{"compound": "Ti6RuFe", "system": "(100)-cut slab, about 11 Å thick ({110} on the underlying tetragonal axes), with Co for the outermost Fe", "method": "HISS", "electronic DOS in a window of about ±0.2 eV centered on the Fermi energy [states/eV per atom]": 0.656}
{"compound": "cubic Hf2Rh6C", "space_group": "Fm-3m", "system": "(111) face, 9.2 Å film", "method": "HSE06", "electronic DOS in a window of about ±0.2 eV centered on the Fermi energy [states/eV per atom]": 0.669}
{"compound": "tetragonal Sc3AuGa2", "space_group": "P4/mmm", "system": "(110) face, 7.2 Å film", "method": "PBEsol", "remark": "doubtful", "electronic DOS in a window of about ±0.2 eV centered on the Fermi energy [states/eV per atom]": 0.920}
{"compound": "tetragonal AuAg5", "space_group": "P4/mmm", "system": "(110) face, 4.1 Å film", "method": "HISS", "electronic DOS in a window of about ±0.2 eV centered on the Fermi energy [states/eV per atom]": 0.200}
{"compound": "trigonal HfZrAsP", "space_group": "P-3m1", "system": "(11-20) face, 7.4 Å film", "method": "r²SCAN", "electronic DOS in a window of about ±0.2 eV centered on the Fermi energy [states/eV per atom]": 0.550}
{"compound": "tetragonal Y4RuCu3", "space_group": "P4/mmm", "method": "LDA", "electronic DOS in a window of about ±0.2 eV centered on the Fermi energy [states/eV per atom]": 0.672}
{"compound": "La2Rh2Bi", "system": "(100)-cut slab, about 8 Å thick (on the ordered crystal's own axes), with Ce for the outermost La", "method": "PBEsol", "remark": "doubtful", "electronic DOS in a window of about ±0.2 eV centered on the Fermi energy [states/eV per atom]": 1.868}
{"compound": "Nb3WMo2", "system": "(010)-cut slab, about 8 Å thick ({100} on the underlying tetragonal axes)", "method": "optB88-vdW", "electronic DOS in a window of about ±0.2 eV centered on the Fermi energy [states/eV per atom]": 1.008}
{"compound": "La2Sc2BiSb", "space_group": "I4mm", "system": "(100) surface, 4.5 Å film", "method": "AM05", "electronic DOS in a window of about ±0.2 eV centered on the Fermi energy [states/eV per atom]": 1.989}
{"compound": "trigonal HfTi3Bi2P2", "space_group": "P3m1", "system": "(11-20) face, 9.2 Å film", "method": "BEEF-vdW", "electronic DOS in a window of about ±0.2 eV centered on the Fermi energy [states/eV per atom]": 0.598}
{"compound": "hexagonal MgLaCu2", "space_group": "P63/mmc", "system": "(10-10) face, 4.0 Å film", "method": "r²SCAN+SOC", "remark": "doubtful", "electronic DOS in a window of about ±0.2 eV centered on the Fermi energy [states/eV per atom]": 0.930}
{"compound": "tetragonal Y3Ru2In", "space_group": "P4/mmm", "system": "(101) face, 9.8 Å film", "method": "optB86b-vdW", "electronic DOS in a window of about ±0.2 eV centered on the Fermi energy [states/eV per atom]": 0.627}
{"compound": "tetragonal Zn7Al", "space_group": "I4/mmm", "system": "(100) face, 3.9 Å film", "method": "r²SCAN", "electronic DOS in a window of about ±0.2 eV centered on the Fermi energy [states/eV per atom]": 0.416}
{"compound": "tetragonal Zr8Cu", "space_group": "I4/mmm", "system": "(001) face, 8.4 Å film", "method": "LDA", "electronic DOS in a window of about ±0.2 eV centered on the Fermi energy [states/eV per atom]": 1.199}
{"compound": "tetragonal Au3Cu2Ge", "space_group": "P4/mmm", "system": "(110) face, 8.8 Å film", "method": "r²SCAN", "remark": "doubtful", "electronic DOS in a window of about ±0.2 eV centered on the Fermi energy [states/eV per atom]": 0.265}
{"compound": "trigonal K2NbCl6", "space_group": "P-3m1", "system": "(0001) face, 11.3 Å film", "method": "PBEsol", "electronic DOS in a window of about ±0.2 eV centered on the Fermi energy [states/eV per atom]": 1.044}